Simulation summary

With r²SCAN, we obtain for GeMgSi2Y4 (I4/mcm, #140) a mean energy of a set of vacancies of 1.83 eV.
Calculations on the Al7As8S8TlZn8(10-11) surface (R3m, #160) with r²SCAN yield a surface energy of 0.85 J/m².
With r²SCAN, we obtain for CrGaO5Si (Pnnm, #58) a shear modulus of 75 GPa and a Young's modulus of 195 GPa.
With r2SCAN+rVV10, we obtain for BiNb2S4Sn (P2_1/c, #14) (remark: the magnetic order is undecided) a largest atomic moment of 0.17 μB, a magnetisation of 0.02 T, a size of the spin polarisation at Fermi level of 26 % and a lead of parallel spins over the best other order of 1 meV per magnetic atom.
With HSE06, we obtain for Sr3ZrF10 (Cmcm) a calculated band gap of 8.22 eV.
With HSE06, we obtain for Ac2Se3 (I-42d, #122) a formation energy of -2.30 eV per atom.
Calculations on AuHgMn (I4mm, #107) with r²SCAN yield a gain of a non-collinear order over the lowest collinear one of 0.0 meV per magnetic atom, a gain of a non-collinear order with the crystal held of 0.0 meV per magnetic atom, a gain of a non-coplanar order over the lowest flat or collinear one of 0.0 meV per magnetic atom, a gain of the lowest order found, collinear or not, over the try's own of 0.0 meV per magnetic atom, a net moment per magnetic atom with spins free to turn of 4.48 μB and a magnetisation with spins free to turn of 0.96 T.
Calculations on Y6Fe13Sn (I4/mcm) with r²SCAN yield a formation energy of -0.15 eV per atom.
Calculations on cubic Cl3CsPb with r²SCAN yield a shear modulus of 10 GPa and a Young's modulus of 28 GPa. Experiment gives it a shear modulus of 5.67 GPa (cubic perovskite, single crystal, 323 K, isotropic Hill average from single-crystal elastic constants, ultrasonic pulse).
Calculations on the Ag14Ca2Pd3(10-11) surface (R-3m, #166) with RPBE (remark: on (10−11), C next to Pd, O to Ag and Ca) yield a barrier to splitting gaseous CO2 in RPBE of 1.09 eV, a barrier to splitting adsorbed CO2 in RPBE of 1.55 eV, a transition-state energy for splitting CO2 in RPBE of 1.09 eV and an energy of CO2's fragments side by side in RPBE of 0.52 eV.
With r²SCAN, we obtain for MnRh2Zn (Fm-3m, #225) a largest atomic moment of 3.74 μB, a magnetisation of 0.00 T, a size of the spin polarisation at Fermi level of 0.00 % and a lead of parallel spins over the best other order of -158.3 meV per magnetic atom.
With r²SCAN, we obtain for the GaO6SnTa(131) surface (Pbcn, #60) a surface energy of 1.38 J/m².
Calculations on CGaSnTi2 (R3m, #160) with r²SCAN yield a formation energy of -0.62 eV per atom.
With r²SCAN, we obtain for C2NbTi (I4_1/amd, #141) a formation energy of -0.85 eV per atom.
With a learned potential, on slabs that it relaxed and DFT didn't, we obtain for CISc2 (P6_3/mmc, #194) (face: (0 0 1)) a mean surface energy of the equilibrium shape, from slabs that a learned potential relaxed and DFT didn't of 0.80 J/m², a share of the equilibrium shape on its main form of face, from slabs that a learned potential relaxed and DFT didn't of 46 %, a flatness of the equilibrium shape, from slabs that a learned potential relaxed and DFT didn't of 2.38, an elongation of the equilibrium shape, from slabs that a learned potential relaxed and DFT didn't of 1, a sphericity of the equilibrium shape, from slabs that a learned potential relaxed and DFT didn't of 0.84 and a share of the equilibrium shape on {001}, from slabs that a learned potential relaxed and DFT didn't of 46 %.
With r2SCAN+U, we obtain for Ca8Ni15AlO24(O2)8 (Pm) a net magnetic moment of 0.02 μB per atom.
Calculations on CHf3Te (Cmcm, #63) with r²SCAN yield a bulk modulus of 140 GPa.
Calculations on Aurivillius-phase Bi2O9W2 (Pbcn, #60) with DD-r2SCANH with spin-orbit coupling yield a calculated band gap of 3.94 eV. In experiments on Bi2O9W2 (aurivillius-like), the band gap is 3.0 eV.
With r²SCAN, we obtain for KNa7GdGa5Ge6O24(BH4)2 (P1) a shear modulus of 17 GPa and a Young's modulus of 46 GPa.
Calculations on a neutral S vacancy in Ca6Cd2As2S5 (R-3m) (S-rich) with r2SCAN+rVV10 yield a formation energy of 5.38 eV.
With r2SCAN+rVV10, we obtain for the Al2BaTe4(230) surface (P2/m, #10) a surface energy of 0.45 J/m².
With r²SCAN, we obtain for Na2PdSe4Sn (I4/mcm, #140) a density of 4.97 g/cm³, an energy above competing phases of 33 meV/atom and a cohesive energy of 3.22 eV/atom.
With LDA, we obtain for rock-salt NTi (Fm-3m, #225) a bulk modulus of 322 GPa. In experiments on NTi (Fm-3m), the bulk modulus is 277 GPa.
Calculations on GeSi2Ti3 (Cmcm, #63) with r²SCAN yield a formation energy of -0.73 eV per atom.